Relaxed structures from a DFT study of Si on Sn's site in free-standing monolayer SnO

They can include metastable forms and reference structures, such as a clean host or a free molecule. Learned potentials proposed many of the starting structures, and made any amorphous part.

A slab (O50SiSn49, charge -1, net moment 1 μB), relaxed in r2SCAN+rVV10:
100
Lattice="18.7767 0 0 0 18.7767 0 0 0 18" pbc="T T F"
Sn 1.993 1.543 7.454
Sn 1.995 17.224 7.453
Sn 16.952 1.715 7.564
Sn 16.951 17.054 7.561
Sn 9.333 1.945 7.761
Sn 9.333 16.826 7.759
Sn 5.452 1.788 7.862
Sn 13.25 1.75 7.864
Sn 13.263 5.431 7.866
Sn 9.383 5.512 7.878
Sn 5.524 5.603 7.915
Sn 16.95 5.621 7.891
Sn 5.648 9.382 7.937
Sn 9.465 9.384 7.919
Sn 13.146 9.384 7.882
Sn 16.807 9.385 7.947
Sn 16.948 13.149 7.884
Sn 5.525 13.166 7.909
Sn 9.383 13.256 7.876
Sn 13.261 13.339 7.863
Sn 5.453 16.983 7.86
Sn 13.249 17.019 7.862
Sn 1.814 5.672 8.003
Sn 1.818 9.383 8.005
Sn 1.816 13.095 7.992
O 0.105 1.381 8.715
O 0.105 17.382 8.715
O 17.072 3.572 8.806
O 17.071 15.195 8.801
O 9.334 18.774 8.782
O 7.458 1.922 8.906
O 11.224 1.905 8.887
O 13.168 7.371 8.929
O 13.167 11.398 8.926
O 7.459 16.849 8.904
O 11.222 16.864 8.886
O 15.288 1.599 8.979
O 5.43 3.643 9.015
O 11.373 5.432 8.977
O 7.418 5.553 9.025
O 9.467 7.379 9.014
O 9.466 11.389 9.012
O 7.418 13.215 9.022
O 11.372 13.337 8.975
O 5.432 15.126 9.009
O 15.288 17.17 8.976
O 5.68 18.773 9.004
O 13.035 18.773 9.046
O 3.48 1.657 9.076
O 13.333 3.53 9.1
O 9.346 3.743 9.133
O 1.784 3.87 9.126
O 15.127 5.486 9.084
O 3.736 5.688 9.137
O 5.671 7.549 9.11
O 16.797 7.556 9.113
O 3.749 9.383 9.087
O 7.652 9.383 9.097
O 11.323 9.384 9.135
O 18.685 9.386 9.104
O 5.671 11.218 9.105
O 16.796 11.217 9.11
O 3.738 13.082 9.131
O 15.125 13.284 9.08
O 1.787 14.901 9.112
O 9.345 15.025 9.129
O 13.331 15.24 9.098
O 3.482 17.11 9.074
O 18.64 5.666 9.248
O 1.808 7.543 9.246
O 14.875 9.385 9.162
O 1.811 11.226 9.24
O 18.644 13.103 9.232
Si 0.071 18.771 9.671
Sn 15.247 3.534 10.145
Sn 15.247 15.234 10.141
Sn 7.503 18.773 10.072
Sn 11.17 18.773 10.068
Sn 3.592 3.615 10.221
Sn 11.305 3.627 10.188
Sn 18.763 3.64 10.17
Sn 7.4 3.675 10.182
Sn 7.552 7.449 10.211
Sn 11.343 7.367 10.161
Sn 14.959 7.434 10.233
Sn 7.55 11.32 10.208
Sn 14.959 11.338 10.231
Sn 11.342 11.402 10.16
Sn 7.399 15.094 10.178
Sn 11.303 15.142 10.186
Sn 18.767 15.132 10.159
Sn 3.592 15.15 10.214
Sn 3.759 7.524 10.306
Sn 18.669 7.545 10.342
Sn 3.759 11.246 10.301
Sn 18.671 11.23 10.336
Sn 15.338 18.772 10.445
O 17.418 18.77 10.397
O 1.408 18.769 10.547
Sn 3.488 18.771 10.493

A slab (O50SiSn49, charge -1, net moment 1 μB), relaxed in r2SCAN+rVV10:
100
Lattice="18.7767 0 0 0 18.7767 0 0 0 18" pbc="T T F"
Sn 16.356 16.839 7.434
Sn 16.818 1.206 7.456
Sn 1.885 1.691 7.618
Sn 2.07 17.058 7.616
Sn 16.976 13.282 7.808
Sn 13.269 1.678 7.933
Sn 9.386 2.017 7.905
Sn 5.456 5.498 7.944
Sn 13.35 5.512 7.898
Sn 1.711 5.579 7.905
Sn 9.463 5.564 7.938
Sn 5.562 9.281 7.923
Sn 1.843 9.429 7.942
Sn 16.932 9.421 7.937
Sn 13.225 9.452 7.904
Sn 1.912 13.151 7.878
Sn 5.574 1.853 7.999
Sn 16.951 5.59 7.973
Sn 9.388 9.334 7.962
Sn 5.58 13.213 7.964
Sn 9.308 13.153 8.009
Sn 13.18 13.278 7.958
Sn 9.378 16.832 7.992
Sn 5.61 17.047 8.012
Sn 13.062 16.93 8.093
O 18.686 1.177 8.642
O 1.94 15.101 8.837
O 9.372 0.074 8.937
O 1.633 3.513 8.866
O 17.045 15.24 8.885
O 0.328 17.235 8.857
O 11.258 1.987 8.99
O 13.433 3.521 9.034
O 16.995 3.701 8.982
O 11.512 5.521 9.043
O 7.435 5.566 8.953
O 1.801 7.548 9.048
O 13.235 7.53 8.966
O 5.624 11.199 8.996
O 16.922 11.344 9.018
O 0.049 13.232 9.041
O 15.136 13.295 9.029
O 5.812 0.073 9.133
O 15.347 1.439 9.064
O 3.566 1.674 9.074
O 7.547 2.042 9.106
O 3.5 5.503 9.106
O 5.489 7.356 9.116
O 9.483 7.393 9.12
O 16.938 7.535 9.141
O 7.467 9.223 9.087
O 3.731 9.353 9.127
O 11.31 9.418 9.072
O 15.062 9.444 9.12
O 18.767 9.465 9.134
O 9.294 11.236 9.132
O 1.899 11.292 9.139
O 13.216 11.367 9.089
O 11.242 13.137 9.09
O 5.504 15.185 9.146
O 3.594 17.194 9.144
O 5.441 3.69 9.219
O 15.095 5.593 9.178
O 3.773 13.16 9.157
O 7.363 13.176 9.206
O 9.324 14.932 9.241
O 7.552 16.884 9.159
O 15.038 17.035 9.163
O 12.942 18.771 9.181
O 9.444 3.88 9.268
O 0.031 5.606 9.298
O 13.158 15.062 9.274
O 11.138 16.842 9.283
Si 0.063 18.658 9.693
Sn 0.078 15.316 10.044
Sn 15.256 3.482 10.184
Sn 3.477 3.592 10.218
Sn 18.717 3.59 10.18
Sn 11.432 3.714 10.248
Sn 7.457 7.371 10.219
Sn 11.414 7.451 10.195
Sn 11.303 11.278 10.246
Sn 15.107 11.374 10.222
Sn 18.761 11.394 10.244
Sn 3.618 15.15 10.226
Sn 15.202 15.114 10.241
Sn 7.588 0.082 10.26
Sn 11.162 0.093 10.274
Sn 7.481 3.811 10.3
Sn 3.624 7.437 10.261
Sn 15.052 7.514 10.259
Sn 0.001 7.567 10.32
Sn 7.415 11.203 10.258
Sn 3.765 11.257 10.269
Sn 11.222 14.97 10.387
Sn 7.419 15.061 10.352
O 1.412 0.192 10.518
O 17.451 18.483 10.476
Sn 3.484 0.063 10.565
Sn 15.381 18.69 10.566

A slab (O50SiSn49, charge -1, net moment 1 μB), relaxed in HSE06:
100
Lattice="18.8887 0 0 0 18.8887 0 0 0 18" pbc="T T F"
Sn 2.02 1.526 7.455
Sn 2.027 17.338 7.459
Sn 17.085 1.732 7.592
Sn 17.076 17.147 7.591
Sn 9.391 1.961 7.778
Sn 9.391 16.939 7.781
Sn 5.485 1.807 7.868
Sn 13.357 1.758 7.897
Sn 13.35 5.443 7.895
Sn 9.455 5.521 7.905
Sn 5.579 5.656 7.938
Sn 17.04 5.671 7.913
Sn 13.2 9.441 7.91
Sn 5.594 13.233 7.942
Sn 17.029 13.222 7.912
Sn 9.457 13.364 7.908
Sn 13.336 13.445 7.897
Sn 5.492 17.081 7.875
Sn 13.351 17.136 7.899
Sn 1.866 5.762 8.035
Sn 5.736 9.444 7.968
Sn 9.555 9.44 7.954
Sn 1.847 9.451 8.021
Sn 16.874 9.451 7.959
Sn 1.87 13.136 8.034
O 0.128 1.359 8.69
O 0.131 17.499 8.693
O 9.381 0.01 8.788
O 17.208 3.623 8.83
O 17.193 15.263 8.834
O 11.299 1.918 8.883
O 7.49 1.95 8.898
O 13.236 7.396 8.933
O 13.226 11.486 8.929
O 7.499 16.951 8.912
O 11.292 16.985 8.893
O 5.727 0.002 8.983
O 15.43 1.613 9.012
O 5.442 3.675 9.004
O 11.459 5.425 8.995
O 7.469 5.573 9.042
O 9.553 7.387 9.018
O 9.557 11.489 9.015
O 11.453 13.46 9.009
O 5.464 15.212 9.012
O 15.415 17.271 9.009
O 13.118 0.004 9.066
O 3.49 1.675 9.094
O 13.443 3.529 9.13
O 15.223 5.518 9.102
O 3.795 5.788 9.145
O 5.764 7.627 9.141
O 16.868 7.634 9.128
O 3.807 9.448 9.071
O 7.778 9.44 9.147
O 18.786 9.455 9.072
O 5.77 11.262 9.142
O 16.86 11.266 9.134
O 3.807 13.109 9.144
O 7.482 13.309 9.051
O 15.206 13.373 9.102
O 13.426 15.363 9.131
O 3.502 17.201 9.096
O 9.404 3.753 9.163
O 1.808 3.989 9.181
O 11.393 9.436 9.179
O 14.916 9.445 9.181
O 18.738 13.133 9.243
O 1.814 14.897 9.194
O 9.406 15.14 9.155
O 18.739 5.763 9.256
O 1.829 7.627 9.276
O 1.835 11.274 9.278
Si 0.095 18.875 9.655
Sn 7.537 0.007 10.06
Sn 11.244 0.007 10.065
Sn 3.626 3.633 10.221
Sn 11.379 3.626 10.197
Sn 15.36 3.555 10.158
Sn 7.444 3.694 10.18
Sn 18.879 3.788 10.199
Sn 11.42 7.386 10.168
Sn 7.637 7.489 10.225
Sn 15.031 7.487 10.237
Sn 7.643 11.392 10.227
Sn 15.022 11.403 10.237
Sn 11.418 11.494 10.171
Sn 18.877 15.111 10.196
Sn 3.639 15.243 10.228
Sn 7.454 15.197 10.185
Sn 11.374 15.268 10.201
Sn 15.347 15.332 10.159
Sn 3.815 7.604 10.311
Sn 18.77 7.639 10.336
Sn 3.82 11.291 10.311
Sn 18.77 11.266 10.335
O 17.567 18.872 10.406
O 1.422 18.877 10.545
Sn 3.484 18.884 10.498
Sn 15.503 18.886 10.466

A slab (O50SiSn49, charge -1, net moment 1 μB), relaxed in HSE06:
100
Lattice="18.8887 0 0 0 18.8887 0 0 0 18" pbc="T T F"
Sn 17.031 1 7.432
Sn 16.385 16.821 7.352
Sn 2.135 17.135 7.646
Sn 1.838 1.68 7.722
Sn 13.135 1.849 7.659
Sn 17.006 13.306 7.697
Sn 13.419 5.561 7.837
Sn 13.17 9.492 7.822
Sn 17.077 9.496 7.827
Sn 2.018 13.253 7.833
Sn 9.353 2.093 7.876
Sn 5.653 9.359 7.927
Sn 9.358 9.373 7.943
Sn 1.974 9.587 7.894
Sn 13.173 13.291 7.89
Sn 5.402 5.499 7.987
Sn 1.74 5.638 7.959
Sn 9.437 5.55 7.951
Sn 17.056 5.731 7.986
Sn 9.351 13.276 7.976
Sn 5.737 13.359 7.962
Sn 9.498 17.022 7.966
Sn 13.123 17.066 7.987
Sn 5.508 1.83 8.08
Sn 5.652 17.199 8.062
O 18.835 0.965 8.67
O 11.336 2.228 8.758
O 13.758 3.512 8.809
O 0.02 13.266 8.818
O 17.069 15.25 8.797
O 12.971 0.14 8.876
O 9.508 0.2 8.924
O 7.392 5.537 8.948
O 13.158 7.662 8.94
O 15.115 9.483 8.887
O 5.791 11.316 8.928
O 16.985 11.385 8.93
O 15.134 13.294 8.936
O 1.997 15.072 8.927
O 0.391 17.185 8.884
O 1.581 3.531 8.969
O 11.607 5.5 9.039
O 15.165 5.92 8.963
O 1.893 7.701 8.971
O 0.089 9.649 8.989
O 9.267 11.325 9.041
O 13.196 11.361 9.039
O 15.743 1.316 9.101
O 7.541 2.068 9.116
O 17.11 3.915 9.102
O 9.485 7.347 9.088
O 5.488 7.384 9.107
O 17.145 7.706 9.125
O 7.507 9.227 9.139
O 3.846 9.502 9.126
O 11.211 9.474 9.052
O 2.017 11.47 9.134
O 11.252 13.187 9.059
O 3.966 13.282 9.125
O 9.451 15.12 9.148
O 13.175 15.111 9.145
O 7.689 17.094 9.115
O 15.054 17.095 9.083
O 5.833 0.075 9.237
O 3.498 1.634 9.181
O 3.478 5.536 9.202
O 5.634 15.376 9.194
O 3.617 17.258 9.196
O 5.375 3.667 9.26
O 7.476 13.357 9.258
O 11.275 17.035 9.288
O 9.433 3.922 9.363
O 0.13 5.767 9.381
Si 0.092 18.587 9.74
Sn 0.039 15.273 9.975
Sn 15.394 3.207 10.097
Sn 15.102 7.668 10.132
Sn 15.149 11.369 10.094
Sn 18.885 11.514 10.116
Sn 15.206 15.128 10.128
Sn 11.331 0.168 10.158
Sn 11.419 3.765 10.215
Sn 7.462 7.369 10.214
Sn 11.415 7.491 10.16
Sn 7.492 11.323 10.246
Sn 11.291 11.324 10.197
Sn 3.888 11.402 10.238
Sn 3.709 15.213 10.247
Sn 7.674 0.125 10.263
Sn 3.433 3.598 10.289
Sn 7.439 3.821 10.327
Sn 18.823 3.855 10.304
Sn 3.654 7.552 10.251
Sn 0.078 7.782 10.266
Sn 11.313 15.082 10.317
Sn 7.554 15.259 10.334
O 17.6 18.344 10.518
Sn 15.572 18.679 10.534
O 1.401 0.017 10.614
Sn 3.461 18.886 10.648

A slab (O50SiSn49, charge -2), relaxed in r2SCAN+rVV10:
100
Lattice="18.7767 0 0 0 18.7767 0 0 0 18" pbc="T T F"
Sn 16.963 1.144 7.445
Sn 16.395 16.794 7.373
Sn 1.927 1.391 7.491
Sn 2.12 17.081 7.547
Sn 9.35 2.019 7.811
Sn 16.888 13.22 7.796
Sn 13.344 1.681 7.866
Sn 5.405 1.812 7.923
Sn 13.397 5.44 7.886
Sn 9.436 5.461 7.903
Sn 13.126 9.386 7.901
Sn 13.102 13.325 7.918
Sn 9.334 16.917 7.918
Sn 5.416 5.566 7.955
Sn 16.971 5.648 8.017
Sn 1.744 5.694 8.045
Sn 5.679 9.302 7.976
Sn 9.451 9.281 7.962
Sn 1.859 9.485 8.022
Sn 16.824 9.456 7.97
Sn 1.939 13.134 8.008
Sn 5.681 13.16 8.014
Sn 9.328 13.205 7.988
Sn 5.528 17.02 8.001
Sn 13.084 16.984 8.009
O 0.026 1.022 8.634
O 11.294 1.995 8.83
O 16.984 15.182 8.818
O 9.348 0.149 8.891
O 7.436 2.032 8.92
O 7.394 5.503 8.95
O 13.191 7.416 8.94
O 0.395 17.081 8.885
O 15.46 1.412 9.018
O 13.518 3.469 9.02
O 17.091 3.726 8.978
O 11.506 5.386 8.958
O 9.4 11.248 9.05
O 13.079 11.376 8.982
O 18.695 13.128 8.986
O 15.014 13.286 9.012
O 13 0.031 9.138
O 5.699 0.073 9.108
O 3.426 1.619 9.118
O 5.325 3.657 9.085
O 1.683 3.812 9.087
O 9.509 7.259 9.07
O 3.8 9.398 9.109
O 14.88 9.436 9.142
O 18.714 9.542 9.106
O 5.788 11.138 9.11
O 16.762 11.304 9.104
O 11.216 13.241 9.126
O 5.599 15.145 9.112
O 7.526 16.972 9.115
O 15.052 17.046 9.076
O 15.131 5.578 9.202
O 3.605 5.681 9.194
O 5.61 7.453 9.172
O 1.8 7.664 9.229
O 16.852 7.653 9.197
O 7.649 9.205 9.151
O 11.294 9.318 9.164
O 3.95 13.079 9.229
O 9.314 15.049 9.151
O 13.125 15.149 9.208
O 11.127 16.942 9.169
O 3.595 17.056 9.195
O 9.396 3.782 9.255
O 1.921 11.304 9.289
O 7.483 13.167 9.257
O 1.931 14.769 9.3
O 18.714 5.777 9.388
Si 0.117 18.516 9.705
Sn 0.009 15.246 10.098
Sn 7.514 0.139 10.178
Sn 11.175 0.142 10.177
Sn 15.344 3.42 10.157
Sn 3.465 3.575 10.24
Sn 11.428 3.631 10.181
Sn 7.385 3.725 10.211
Sn 7.536 7.321 10.232
Sn 11.398 7.313 10.178
Sn 11.28 11.304 10.227
Sn 14.935 11.377 10.216
Sn 15.166 15.134 10.178
Sn 18.743 3.777 10.279
Sn 3.706 7.536 10.334
Sn 14.977 7.501 10.274
Sn 3.851 11.237 10.341
Sn 7.576 11.189 10.296
Sn 18.682 11.408 10.272
Sn 3.724 15.078 10.338
Sn 7.456 15.128 10.319
Sn 11.204 15.095 10.327
Sn 18.71 7.71 10.387
O 17.466 18.371 10.43
Sn 15.416 18.661 10.507
O 1.407 0.004 10.627
Sn 3.477 18.767 10.573

A slab (O50SiSn49, charge -2), relaxed in r2SCAN+rVV10:
100
Lattice="18.7767 0 0 0 18.7767 0 0 0 18" pbc="T T F"
Sn 2.307 16.708 7.09
Sn 16.863 1.928 7.655
Sn 2.143 12.883 7.718
Sn 16.976 16.718 7.733
Sn 16.767 5.851 7.836
Sn 13.197 5.688 7.969
Sn 13.087 9.673 8.012
Sn 17.135 13.239 7.964
O 0.474 17.182 8.008
Sn 5.684 17.213 7.975
Sn 13.252 1.612 8.079
Sn 9.504 1.906 8.147
O 16.157 3.83 8.14
Sn 9.546 5.522 8.131
Sn 1.887 9.176 8.108
Sn 9.341 9.429 8.105
Sn 16.945 9.592 8.054
Sn 9.14 13.233 8.115
Sn 5.466 13.332 8.08
Sn 13.141 13.343 8.118
O 2.462 14.966 8.15
Sn 5.518 1.928 8.235
Sn 1.712 5.516 8.208
Sn 5.636 5.529 8.222
Sn 5.619 9.133 8.183
Sn 13.099 16.845 8.195
Sn 9.312 16.969 8.197
Sn 1.578 1.866 8.306
O 3.559 17.516 8.586
O 0.299 12.863 8.717
O 5.759 15.287 8.842
O 18.359 2.384 9.006
O 13.095 7.706 9.001
O 15.288 1.497 9.051
O 13.337 3.61 9.076
O 14.961 9.63 9.13
O 2.13 11.041 9.137
O 11.104 13.245 9.15
O 17.245 15.096 9.147
O 15.144 16.842 9.061
O 7.557 1.995 9.207
O 7.656 5.501 9.249
O 14.974 5.847 9.188
O 9.548 7.433 9.194
O 16.809 7.747 9.202
O 3.725 8.965 9.243
O 11.216 9.573 9.246
O 5.541 10.988 9.234
O 9.212 11.345 9.245
O 15.129 13.317 9.165
O 17.418 18.276 9.229
O 9.447 0.131 9.343
O 11.439 1.826 9.288
O 18.348 5.519 9.276
O 3.668 5.55 9.257
O 11.502 5.579 9.286
O 7.567 9.228 9.34
O 0.028 9.44 9.277
O 16.954 11.417 9.251
O 13.102 11.507 9.292
O 7.217 13.126 9.333
O 9.148 15.035 9.327
O 5.634 0.155 9.445
O 3.564 1.875 9.422
O 9.603 3.717 9.412
O 1.638 7.291 9.387
O 3.734 13.107 9.415
O 13.075 15.066 9.428
O 11.132 16.876 9.383
O 7.525 17.136 9.383
O 13.185 18.627 9.419
O 5.582 3.741 9.489
O 5.72 7.279 9.511
Si 0.238 17.801 9.543
O 1.724 3.795 9.556
O 1.301 0.272 9.736
Sn 15.213 3.746 9.991
Sn 2.973 15.121 10.202
Sn 11.379 7.591 10.334
Sn 14.935 7.733 10.291
Sn 0.205 11.427 10.257
Sn 15.433 18.579 10.33
Sn 11.546 3.693 10.421
Sn 18.564 7.553 10.443
Sn 3.781 11.2 10.434
Sn 7.352 11.242 10.424
Sn 11.162 11.435 10.387
Sn 15.076 11.478 10.363
Sn 15.327 15.088 10.401
Sn 7.211 15.157 10.385
Sn 3.563 18.662 10.361
Sn 7.53 0.158 10.516
Sn 7.623 3.723 10.498
Sn 18.577 3.783 10.499
Sn 3.689 7.313 10.524
Sn 7.662 7.382 10.479
Sn 11.126 15.003 10.477
Sn 11.313 18.767 10.524
Sn 3.666 3.713 10.59
Sn 18.763 15.485 10.91

A slab (O50SiSn49, charge -2), relaxed in HSE06:
100
Lattice="18.8887 0 0 0 18.8887 0 0 0 18" pbc="T T F"
Sn 1.869 1.452 7.5
Sn 17.021 1.453 7.5
Sn 1.927 17.257 7.474
Sn 16.961 17.258 7.474
Sn 9.444 1.949 7.762
Sn 9.445 17.004 7.76
Sn 5.385 1.771 7.884
Sn 13.505 1.771 7.885
Sn 5.439 17.118 7.881
Sn 13.451 17.119 7.881
Sn 9.444 5.423 7.962
Sn 5.531 5.545 8.008
Sn 13.357 5.544 8.008
Sn 5.827 9.422 8.028
Sn 9.444 9.408 8.039
Sn 13.062 9.421 8.028
Sn 5.644 13.32 7.973
Sn 13.246 13.32 7.973
Sn 9.445 13.424 7.954
Sn 1.921 13.09 8.078
Sn 16.966 13.089 8.077
Sn 1.882 5.81 8.176
Sn 17.008 5.81 8.177
Sn 1.988 9.469 8.161
Sn 16.901 9.468 8.161
O 0.001 1.202 8.689
O -0.001 17.363 8.7
O 9.445 0.05 8.799
O 7.472 1.916 8.807
O 11.416 1.917 8.806
O 7.519 17.04 8.848
O 11.371 17.041 8.848
O 5.659 0.008 9.039
O 13.23 0.009 9.039
O 9.445 11.507 9.02
O 3.359 1.611 9.119
O 15.53 1.613 9.119
O 5.354 3.557 9.086
O 13.535 3.558 9.087
O 7.439 5.397 9.072
O 11.449 5.397 9.072
O 9.444 7.28 9.057
O 5.813 7.504 9.115
O 13.076 7.503 9.116
O 5.868 11.355 9.085
O 13.022 11.354 9.084
O 7.513 13.444 9.113
O 11.377 13.443 9.113
O 5.487 15.307 9.06
O 9.445 15.26 9.144
O 13.402 15.307 9.06
O 3.456 17.183 9.073
O 15.433 17.185 9.074
O 9.444 3.643 9.223
O 0 9.505 9.194
O 4.012 9.459 9.195
O 14.877 9.458 9.195
O -0.001 13.004 9.226
O 3.887 13.171 9.207
O 15.001 13.17 9.208
O 1.82 14.882 9.178
O 17.067 14.882 9.175
O 1.737 3.991 9.258
O 17.153 3.992 9.26
O 3.798 5.737 9.286
O 15.092 5.737 9.286
O 7.726 9.399 9.315
O 11.162 9.398 9.314
O 0.001 5.957 9.415
O 2.016 11.243 9.416
O 16.872 11.241 9.416
O 1.983 7.734 9.451
O 16.907 7.732 9.452
Si 0 18.739 9.672
Sn 7.538 0.032 10.025
Sn 11.351 0.032 10.025
Sn 7.436 3.562 10.193
Sn 11.452 3.562 10.193
Sn -0.002 15.014 10.248
Sn 3.625 15.254 10.24
Sn 7.481 15.332 10.188
Sn 11.409 15.332 10.189
Sn 15.264 15.254 10.24
Sn 3.539 3.53 10.286
Sn 15.35 3.531 10.286
Sn 7.606 7.365 10.278
Sn 11.282 7.365 10.279
Sn 7.635 11.462 10.275
Sn 11.254 11.461 10.275
Sn 0.001 4.039 10.437
Sn 3.94 7.585 10.409
Sn 14.95 7.584 10.41
Sn 3.972 11.341 10.374
Sn 14.917 11.34 10.374
Sn 0.001 7.771 10.526
Sn 0 11.279 10.46
O 1.355 18.73 10.525
O 17.534 18.733 10.525
Sn 3.404 18.827 10.507
Sn 15.485 18.829 10.508

A slab (O50SiSn49), relaxed in r2SCAN+rVV10:
100
Lattice="18.7767 0 0 0 18.7767 0 0 0 18" pbc="T T F"
Sn 2.151 16.738 7.389
Sn 16.757 12.899 7.547
Sn 16.97 1.849 7.745
Sn 1.966 1.958 7.813
Sn 1.762 13.249 7.843
Sn 16.857 9.41 7.939
Sn 5.614 1.757 8.015
Sn 13.123 1.888 7.992
Sn 9.201 5.541 8.034
Sn 13.211 5.506 7.972
Sn 17.223 5.593 7.977
Sn 13.113 9.14 8.013
Sn 5.585 9.58 8.045
Sn 17.008 16.323 8.022
Sn 9.321 1.977 8.087
Sn 5.437 5.704 8.052
Sn 1.915 5.822 8.116
Sn 9.35 9.321 8.057
Sn 1.809 9.631 8.072
Sn 9.569 13.17 8.081
Sn 5.649 13.321 8.055
Sn 5.844 16.914 8.06
Sn 9.534 16.946 8.121
Sn 13.217 16.992 8.059
O 1.08 18.384 8.061
Sn 13.26 13.078 8.339
O 18.574 13.002 8.593
O 16.004 14.51 8.615
O 15.195 1.845 8.883
O 1.663 15.281 8.879
O 3.687 17.049 8.871
O 15.219 17.22 8.85
O 3.632 1.486 8.994
O 17.336 3.496 9.044
O 1.996 3.793 9.033
O 11.217 5.508 8.98
O 15.345 5.455 9.049
O 15.033 9.085 9.045
O 17.411 0.259 9.095
O 5.357 3.637 9.08
O 17.094 7.495 9.051
O 5.53 7.66 9.145
O 16.483 11.359 9.051
O 7.618 13.224 9.15
O 3.677 13.384 9.139
O 9.415 0.152 9.234
O 11.249 2.033 9.16
O 13.286 3.734 9.247
O 7.216 5.577 9.225
O 9.21 7.353 9.21
O 11.195 9.118 9.221
O 7.478 9.467 9.241
O 3.731 9.624 9.225
O 18.657 9.646 9.21
O 13.107 10.923 9.195
O 9.481 11.235 9.189
O 1.843 11.494 9.228
O 5.627 11.476 9.234
O 13.175 0.141 9.285
O 7.411 1.911 9.256
O 13.193 7.226 9.273
O 1.851 7.753 9.259
O 9.562 15.021 9.256
O 5.682 15.161 9.302
O 13.217 15.237 9.314
O 7.705 16.914 9.313
Si 0.241 0.032 9.417
O 9.234 3.812 9.392
O 0.155 5.662 9.371
O 3.702 5.766 9.443
O 11.388 13.104 9.375
O 11.275 17.035 9.384
O 5.737 18.674 9.367
O 0.787 1.588 9.554
Sn 15.29 0.016 10.192
Sn 15.254 3.645 10.223
Sn 18.558 11.608 10.19
O 14.281 12.982 10.166
Sn 3.514 15.212 10.231
Sn 11.212 7.292 10.334
Sn 15.173 7.337 10.271
Sn 3.805 18.642 10.323
Sn 11.317 0.139 10.437
Sn 0.226 3.644 10.389
Sn 3.683 3.782 10.365
Sn 7.307 3.754 10.414
Sn 11.273 3.808 10.367
Sn 7.37 7.531 10.367
Sn 18.763 7.693 10.399
Sn 3.732 7.773 10.436
Sn 11.302 11.11 10.411
Sn 7.55 11.366 10.361
Sn 3.689 11.53 10.374
Sn 15.061 14.887 10.435
Sn 7.632 15.027 10.423
Sn 0.029 15.768 10.404
Sn 7.618 0.031 10.472
Sn 14.91 10.999 10.497
Sn 11.376 15.087 10.494
O 0.606 17.819 10.611

A slab (O50SiSn49), relaxed in HSE06:
100
Lattice="18.8887 0 0 0 18.8887 0 0 0 18" pbc="T T F"
Sn 2.144 16.812 7.398
Sn 16.826 12.955 7.517
Sn 17.062 1.909 7.696
Sn 2.005 1.964 7.813
Sn 1.756 13.338 7.822
Sn 16.953 9.457 7.911
Sn 5.641 1.78 8.006
Sn 13.192 1.928 7.953
Sn 9.236 5.579 8.032
Sn 13.261 5.554 7.959
Sn 17.332 5.643 7.962
Sn 5.466 5.747 8.041
Sn 13.18 9.174 8.001
Sn 5.627 9.648 8.032
Sn 1.831 9.706 8.038
Sn 17.081 16.4 7.983
Sn 5.903 16.99 8.046
Sn 13.285 17.095 8.021
Sn 9.359 2.006 8.072
Sn 1.931 5.851 8.094
Sn 9.401 9.366 8.056
Sn 9.628 13.229 8.069
Sn 5.705 13.404 8.054
Sn 9.604 17.054 8.099
O 1.091 18.466 8.062
Sn 13.305 13.136 8.32
O 18.669 13.016 8.51
O 16.104 14.578 8.592
O 15.281 1.885 8.825
O 3.723 17.11 8.845
O 15.285 17.334 8.783
O 1.66 15.36 8.898
O 17.505 0.292 9.002
O 3.669 1.448 8.968
O 17.445 3.535 9.011
O 2.03 3.808 9.023
O 11.265 5.542 8.956
O 15.453 5.506 9.025
O 17.22 7.551 9.031
O 15.117 9.101 8.987
O 16.559 11.403 9.015
O 11.308 2.08 9.112
O 5.363 3.662 9.065
O 5.555 7.718 9.12
O 7.692 13.29 9.148
O 3.728 13.475 9.113
O 9.471 0.182 9.204
O 13.237 0.166 9.218
O 7.434 1.931 9.247
O 13.364 3.78 9.214
O 7.233 5.61 9.216
O 9.242 7.387 9.204
O 1.871 7.811 9.205
O 11.25 9.148 9.212
O 7.518 9.522 9.227
O 3.756 9.699 9.192
O 18.787 9.716 9.164
O 13.178 10.962 9.173
O 9.542 11.278 9.178
O 5.674 11.55 9.219
O 1.868 11.585 9.189
O 9.641 15.107 9.202
O 0.176 5.699 9.338
O 13.259 7.256 9.271
O 5.766 15.247 9.293
O 13.276 15.324 9.271
O 7.786 17.017 9.287
O 5.79 18.755 9.335
Si 0.209 0.049 9.369
O 9.268 3.843 9.38
O 3.72 5.815 9.422
O 11.447 13.157 9.357
O 11.33 17.153 9.374
O 0.773 1.6 9.505
Sn 15.377 0.029 10.107
Sn 18.674 11.664 10.13
O 14.355 13.049 10.128
Sn 15.334 3.684 10.175
Sn 15.265 7.383 10.235
Sn 3.526 15.288 10.204
Sn 0.227 3.665 10.347
Sn 11.327 3.835 10.33
Sn 11.269 7.327 10.317
Sn 7.397 7.579 10.344
Sn 7.601 11.427 10.342
Sn 3.717 11.613 10.334
Sn 3.866 18.721 10.28
Sn 7.674 0.029 10.436
Sn 11.389 0.16 10.387
Sn 7.34 3.778 10.395
Sn 3.708 3.857 10.356
Sn 0.009 7.749 10.351
Sn 3.747 7.844 10.392
Sn 11.364 11.16 10.387
Sn 15.125 14.956 10.387
Sn 7.709 15.119 10.391
Sn 18.861 15.927 10.41
Sn 14.986 11.069 10.455
Sn 11.438 15.187 10.452
O 0.5 17.973 10.602
